{"formula": "aluminum iron silicide AlFe2Si", "sg": "Fm-3m", "case": "(110) slab, 7.9 Å film", "xc": "PET-OMat-S (machine-learned potential)", "γ_surf [J m-2]": 1.99}
{"formula": "PbSSeSn(11-20) surface", "sg": "R3m", "case": "6.3 Å film", "xc": "HSE06@PBE", "ionisation energy [eV]": 4.47}
{"formula": "indium oxide In2O3", "sg": "C2/m", "case": "(100) slab, 12.9 Å film", "xc": "r²SCAN+D3(BJ)", "ionisation energy [eV]": 6.80, "experimental value": "In2O3 (Ia-3): ionisation energy 8.15 eV"}
{"formula": "cadmium tin oxide CdSnO3", "sg": "C2/m", "case": "(001) slab, 7.2 Å film", "xc": "DFT (PBE)", "γ_surf [J m-2]": 0.81}
{"formula": "ZrCuSi2", "sg": "P4/nmm", "case": "Hf substituting for Zr, 12.5% Hf", "xc": "r2SCAN meta-GGA", "average DOS within approximately ±0.4 eV of the Fermi level [states/eV per atom]": 0.369}
{"formula": "ordered Hf0.5Zr0.5SnS4", "sg": "Pm", "case": "isolated sheet, 1 layer", "xc": "r²SCAN+D3(BJ)", "enthalpy of formation [eV per atom]": -1.14}
{"formula": "GeTe", "case": "(100) surface slab, about 12 Å thick", "xc": "rev-vdW-DF2", "calculated band gap Eg [eV]": 0.70}
{"formula": "CaAg intermetallic", "sg": "P4/mmm", "xc": "DFT (PBE)", "theoretical density [g cm⁻³]": 4.762, "nearest-neighbor distance averaged over all atoms [angstrom]": 3.224, "mean separation ⟨d⟩ between calcium and its 12 closest neighbors [angstrom]": 3.389, "mean separation ⟨d⟩ between silver and its 12 closest neighbors [angstrom]": 3.389}